DFT results

According to r2SCAN, W3MoGe2Si6 in Pm has an a-axis lattice constant of 4.564 Å, a lattice parameter b of 4.584 Å and a length of lattice vector c of 7.933 Å.
According to r2SCAN, AgIn3Sn2S8 (silver indium tin sulfide) in R3m has an a-axis lattice constant of 7.978 Å and a length of lattice vector c of 18.17 Å.
At the r2SCAN level, BaGe2Sb2 in C2/m shows an a-axis lattice constant of 7.519 Å, a lattice parameter b of 4.358 Å, a length of lattice vector c of 9.628 Å, a theoretical density of 5.735 g/cm3, a mean NN distance of 2.935 Å and a mean interatomic distance between barium and its 6 nearest neighbouring atoms of 3.473 Å.
According to r2SCAN, Cu2HgSnS3Se in Cm has an a-axis lattice constant of 7.996 Å, a lattice parameter b of 8.003 Å and a length of lattice vector c of 6.807 Å.
At the r2SCAN level, a lead-for-indium substitution in Pd-Ni-In compound PdNiIn4 in Fmmm (1 out of 16) shows an a-axis lattice constant of 9.116 Å, a lattice parameter b of 9.030 Å, a length of lattice vector c of 11.58 Å, an average distance from the dopant site to its 4 nearest neighbors of 2.868 Å and a relative change in volume per atom of 1.036 %.
According to rVV10, an iodine-for-tellurium substitution (next to 3 Mo) in MoVS3Te in P3m1 (25% I substitution) has an a-axis lattice constant of 3.310 Å, a length of lattice vector c of 25.34 Å, an average distance from the dopant site to its 3 nearest neighbors of 2.869 Å and a relative change in volume per atom of 0.123 %.
According to r2SCAN, the Co-Pt compound Co4Pt5 in I4/mmm has an a-axis lattice constant of 8.157 Å and a length of lattice vector c of 3.679 Å.
At the r2SCAN level, AuNi5Se8 (gold nickel selenide) in F-43m shows an a-axis lattice constant of 10.13 Å.
At the r2SCAN level, a beryllium-for-indium substitution (11-fold site) in Pt-In compound Pt2In3 in P-3m1 (1 out of 18) shows an a-axis lattice constant of 4.553 Å, a length of lattice vector c of 5.530 Å, an average distance from the dopant site to its 11 nearest neighbors of 2.918 Å and a relative change in volume per atom of -1.634 %.
According to PBEsol, a tin-for-gallium substitution (next to 4 N) in Ga2AlN2P in P3m1 (1 out of 8) has an a-axis lattice constant of 3.404 Å, a length of lattice vector c of 8.499 Å, an average distance from the dopant site to its 4 nearest neighbors of 2.155 Å and a relative change in volume per atom of 3.413 %.
According to r2SCAN, a hafnium-for-scandium substitution in Sc-Pt-Al compound Sc2Pt3Al in R-3m (12.5% Hf substitution) has an a-axis lattice constant of 5.394 Å, a length of lattice vector c of 12.06 Å, an average distance from the dopant site to its 16 nearest neighbors of 3.103 Å and a relative change in volume per atom of -0.055 %.
At the PBEsol level, Mn22AuC6 (manganese gold carbide) in R3m (remark: doubtful) shows an a-axis lattice constant of 7.354 Å and a length of lattice vector c of 17.73 Å.
At the r2SCAN level, the Ti-Nb-Mo compound TiNb2Mo5 in I4/mmm shows an a-axis lattice constant of 6.368 Å and a length of lattice vector c of 6.368 Å.
At the r2SCAN level, AuTlS2 (gold thallium sulfide) in P4/mbm shows an a-axis lattice constant of 7.587 Å and a length of lattice vector c of 3.502 Å.
At the r2SCAN level, a silver-for-cadmium substitution (site 2 of 2) in MgCd2Te3 (magnesium cadmium telluride) in Cc (1 out of 12) shows an a-axis lattice constant of 7.958 Å, a lattice parameter b of 13.83 Å, a length of lattice vector c of 7.984 Å, an average distance from the dopant site to its 4 nearest neighbors of 2.788 Å and a relative change in volume per atom of -0.598 %.
At the PBEsol level, a nitrogen-for-oxygen substitution in Ag2NiO2 (silver nickel oxide) in R-3m (25% N substitution) shows an a-axis lattice constant of 2.845 Å, a length of lattice vector c of 24.78 Å, an average distance from the dopant site to its 3 nearest neighbors of 1.891 Å and a relative change in volume per atom of -1.170 %.
At the HSE06 level, K2SnTeO6 in R3 shows an a-axis lattice constant of 5.422 Å and a length of lattice vector c of 18.33 Å.
According to PBEsol, Nb2FeB2 (niobium iron boride) in P4/mbm has an a-axis lattice constant of 5.834 Å, a length of lattice vector c of 3.254 Å, a theoretical density of 7.893 g/cm3, a mean NN distance of 2.146 Å and a mean interatomic distance between iron and its 4 nearest neighbouring atoms of 2.366 Å.
According to r2SCAN, the Sc-Ru-Ga compound Sc4Ru3Ga in R-3m has an a-axis lattice constant of 4.560 Å and a length of lattice vector c of 22.35 Å.
According to r2SCAN, a lutetium-for-lanthanum substitution in LaY2AlO6 (lanthanum yttrium aluminum oxide) in Pmn21 (1 out of 4) has an a-axis lattice constant of 9.033 Å, a lattice parameter b of 5.536 Å, a length of lattice vector c of 5.532 Å, an average distance from the dopant site to its 5 nearest neighbors of 2.182 Å and a relative change in volume per atom of -0.601 %.
At the r2SCAN level, Ti6ZnGa in Pm-3 shows an a-axis lattice constant of 5.046 Å, a theoretical density of 5.458 g/cm3, a mean NN distance of 2.589 Å and a mean interatomic distance between gallium and its 12 nearest neighbouring atoms of 2.823 Å.
At the PBEsol level, URuSb (uranium ruthenium antimonide) in P-62m shows an a-axis lattice constant of 7.271 Å and a length of lattice vector c of 3.933 Å.
At the r2SCAN level, ThSi2-type YSi2 in I41/amd shows an a-axis lattice constant of 3.995 Å and a length of lattice vector c of 14.40 Å. Experiment gives it a = 4.04, c = 13.42 Å (alpha-ThSi2 type).
According to r2SCAN, In7AlSb8 in Amm2 has an a-axis lattice constant of 9.204 Å, a lattice parameter b of 9.207 Å and a length of lattice vector c of 12.99 Å.